First-principles data

## O-vacancy defect near the interface of an amorphous Al2O3 film on amorphous In3GaZn2O8, 1.2 Å into the amorphous Al2O3 from interface 1, at a site bonded to 3 Al
r2SCAN results
remark: one site in one model; one charge is only metastable; not converged with the cell's size; a lower structure may be missing; the same calculation in HSE06 missed its lab check
thermodynamic transition level ε(+2/+1) relative to the valence band maximum of amorphous In3GaZn2O8: 4.36 eV
thermodynamic transition level ε(+2/0) relative to the valence band maximum of amorphous In3GaZn2O8: 3.25 eV

## single oxygen vacancy flanked by 2 N that substitute for 2 O, near the interface of amorphous HfO2 on amorphous In3GaZn2O8, 0.5 Å into the amorphous In3GaZn2O8 from interface 1
HISS results
remark: one site in one model; a metastable level in HSE06; the glass itself may hold the carrier; the same calculation in HSE06 missed its lab check
thermodynamic transition level ε(0/-1) relative to the valence band maximum of amorphous In3GaZn2O8: 3.06 eV
thermodynamic transition level ε(-1/-2) relative to the valence band maximum of amorphous In3GaZn2O8: 2.69 eV